Relaxed structures from a DFT study of one impact of a neutral 50 eV Ar atom on amorphous SiO2 with 1.4 free OH per nm²; on a line that passes 1.09 Å from O 0.7 Å below the top and 0.87 Å from Si 1.7 Å below the top

They can include metastable forms, forms that only their symmetry keeps from distorting, and reference structures, such as a clean host or a free molecule. Many lattices were held, and may come from another functional. Learned potentials proposed many of the starting structures, and made any amorphous part.

A slab after an impact (16 H, 116 O and 58 Si atoms), relaxed in r2SCAN with the first 38 atoms held:
190
Lattice="11.8639 12.0409 0 -12.2324 12.0409 0 0 0 24" pbc="T T F"
H -5.553 8.504 2
H 6.495 8.504 2
H 1.397 2.37 2.221
H -0.609 11.547 2.235
H 1.212 14.411 2.221
H -6.341 16.294 2.189
H 5.707 16.294 2.189
H -0.793 23.588 2.235
O 0.269 11.59 2.618
O 0.085 23.631 2.618
O 0.771 2.226 2.933
O 0.587 14.267 2.933
O -4.071 15.686 3.092
O 7.977 15.686 3.092
H -1.415 4.226 3.212
H -1.599 16.267 3.212
Si -5.477 8.685 3.449
Si 6.571 8.685 3.449
Si -5.627 15.999 3.436
Si 6.421 15.999 3.436
O -4.856 10.182 3.744
O 7.192 10.182 3.744
Si -11.461 12.805 3.654
Si 0.587 12.805 3.654
H 2.94 4.14 3.884
H 2.756 16.181 3.884
Si -2.604 3.98 4.027
Si -2.789 16.021 4.027
O -4.499 7.546 4.092
O -6.972 8.57 4.086
O 5.076 8.57 4.086
O -6.291 14.709 4.147
O 5.757 14.709 4.147
O -4.683 19.587 4.092
O -9.996 12.446 4.21
O 2.052 12.446 4.21
O -5.744 17.223 4.481
O 6.304 17.223 4.481
O -3.204 12.165 4.6
O 8.998 12.062 4.743
O -0.607 12.804 4.692
O -0.34 0.845 4.807
O -2.331 2.615 4.835
O -2.977 5.378 4.817
O -3.159 17.421 4.818
O -8.254 10.727 4.945
O -2.501 14.68 4.868
Si -4.382 6.187 5.012
O 3.778 10.698 4.962
Si 7.991 10.833 5.013
Si -4.154 10.909 5.031
Si -4.569 18.225 5.004
Si -2.071 13.167 5.206
Si -7.814 9.24 5.308
Si 4.198 9.197 5.304
Si 2.639 16.317 5.343
Si 2.751 4.196 5.39
Si -8.949 12.103 5.404
Si 3.06 12.059 5.423
Si 10.042 13.221 5.355
O 2.798 5.789 5.594
O 2.821 8.377 5.587
O -7.716 13.138 5.628
O 4.288 13.1 5.623
Si 5.024 14.534 5.566
Si -6.968 14.572 5.617
O 2.721 17.903 5.566
O 2.67 20.473 5.636
O 8.831 9.642 5.78
O -3.173 9.899 5.882
O -5.355 11.454 6.013
O -8.104 15.642 6.004
O 3.951 15.644 5.991
O 6.87 11.318 6.135
O 1.381 15.651 6.159
O 1.503 3.551 6.273
Si 2.645 7.069 6.532
O -4.569 6.45 6.599
O -6.86 9.204 6.639
O 6.247 14.787 6.55
O -5.751 14.906 6.648
O -4.749 18.495 6.592
Si 2.55 19.145 6.558
O 5.123 9.145 6.651
O -9.754 11.934 6.803
O 2.248 11.883 6.824
O -1.793 13.103 6.791
O 10.126 13.189 6.94
O 1.19 6.982 7.254
Si 9.331 9.512 7.297
O -2.997 3.283 7.41
O -3.105 15.364 7.407
O 1.143 18.953 7.357
Si -2.999 9.718 7.503
O -1.343 21.895 7.454
Si -5.117 11.75 7.6
Si 7.162 11.754 7.641
O -4.232 13.092 7.608
O 3.761 19.204 7.65
O 3.845 7.132 7.655
Si -4.556 14.672 7.689
Si 7.369 14.829 7.653
Si 1.106 15.366 7.749
Si -1.87 14.35 7.819
Si 1.091 3.3 7.877
O -3.107 8.173 7.938
O 7.678 13.223 7.874
O -0.497 15.187 7.9
Si 4.871 8.336 8.047
Si -7.082 8.375 8.028
O -3.357 20.194 8.011
Si -4.302 7.081 8.076
O -1.604 10.334 8.052
Si -4.563 19.075 8.092
O -0.466 2.993 8.23
O -4.273 10.488 8.159
O 8.516 10.789 8.152
Si -1.938 2.195 8.297
Si -10.208 12.38 8.296
Si 1.877 12.404 8.326
O 1.899 14.043 8.285
O -10.284 14.015 8.402
O 1.526 4.726 8.62
O 6.285 7.74 8.566
O -5.68 7.803 8.571
O -11.672 11.725 8.59
O 1.581 16.675 8.613
Si 1.066 6.308 8.743
O -6.314 12.127 8.652
O 6.038 11.626 8.781
O 0.361 12.013 8.764
Si 1.075 18.211 8.809
Si -0.558 22.364 8.82
O 6.691 15.421 8.997
O -7.737 9.367 9.122
O -3.856 6.01 9.2
O 4.318 9.366 9.159
O -2.216 13.686 9.236
O -4.954 15.069 9.189
O -4.152 17.963 9.197
O 0.512 21.241 9.219
Si -0.706 10.898 9.29
O 10.004 12.749 9.251
O -0.408 6.331 9.415
O -9.203 11.671 9.374
O 2.958 11.736 9.371
O -0.431 18.192 9.434
O 1.896 7.43 9.645
Si 9.262 11.437 9.663
O -2.735 2.752 9.78
O 0.211 9.674 9.817
O 1.966 19.139 9.839
O -1.793 22.39 9.944
Si -8.387 10.471 10.113
Si 3.717 10.502 10.152
O -4.348 11.893 10.345
Si -5.973 12.261 10.286
Si -2.906 12.717 10.347
Si 7.617 14.999 10.282
O -1.726 11.561 10.432
Si 6.39 12.017 10.368
Si 1.259 8.654 10.544
Si 1.26 20.487 10.456
O 7.923 11.336 10.591
Si -3.72 5.85 10.825
O 6.759 13.584 10.78
Si -4.704 14.819 10.775
Si -3.951 17.843 10.825
O -7.131 11.248 10.899
Si -0.625 6.48 11.042
O -9.486 9.547 10.996
O 2.559 9.624 10.994
O 5.028 11.243 10.973
O -5.982 13.752 11.019
Si -0.764 18.443 11.025
O -4.128 4.29 11.243
O -2.39 18.251 11.18
O -2.239 6.399 11.253
O -3.383 13.985 11.325
O -4.482 16.354 11.321
O 0.033 19.87 11.399
O 0.23 7.818 11.548
O -4.724 6.85 11.62
O -4.895 18.912 11.6
H -0.332 4.395 11.77
H -5.607 6.503 11.81
O 0.084 5.266 11.851
O -0.082 17.354 12.018
H -4.453 19.655 12.031
H -0.555 16.521 12.149
